DFT results

At the hybrid DFT (HSE06) level, Cu3N (P6322) (on the lattice of Ni3N) shows a density of states within about 0.2 eV of the Fermi level of 0.165 states/eV per atom.
At the DFT (r2SCAN) level, HfZrTi₂As₂ (I4mm) (at 2.5 GPa) shows a density of states within about 0.2 eV of the Fermi level of 0.462 states/eV per atom.
According to OFR2, Sr2Y (I4/mmm) (on the lattice of Sr2Ca) (remark: doubtful) has a density of states within about 0.2 eV of the Fermi level of 2.211 states/eV per atom.
According to optB88-vdW, In2GaBi3 (Cm) has a density of states within about 0.2 eV of the Fermi level of 0.466 states/eV per atom.
At the DFT (r2SCAN) level, Y3O (R-3c) shows a density of states within about 0.2 eV of the Fermi level of 0.974 states/eV per atom.
At the hybrid DFT (HSE06) level, HfMoN (P4/nmm) shows a density of states within about 0.2 eV of the Fermi level of 0.277 states/eV per atom, a shear modulus (Hill average) of 169.5 GPa, a Young's modulus (Hill average) of 422.0 GPa, an elastic constant C11 of 542.4 GPa, an elastic constant C12 of 138.6 GPa and an elastic constant C13 of 156.0 GPa.
At the hybrid DFT (HSE06) level, TiMoSi₂ (Immm) shows a density of states within about 0.2 eV of the Fermi level of 0.441 states/eV per atom and a mean Fermi velocity of 6.250 10⁵ m/s.
At the r2SCAN+SOC level, SrNb₂Pt₂ (I4/mmm) shows a density of states within about 0.2 eV of the Fermi level of 1.103 states/eV per atom.